Simulation summary

[r²SCAN] K3Cd3OCl8 in P1, middle pair (remark: doubtful: it includes the strain energy of another functional's geometry): pair interaction energy E_int (negative values indicate attraction) = 0.093 eV
[PET-OMat-S+D3(BJ) (machine-learned potential)] Sr2In4O7N in #1, close pair: pair interaction energy E_int (negative values indicate attraction) = -0.285 eV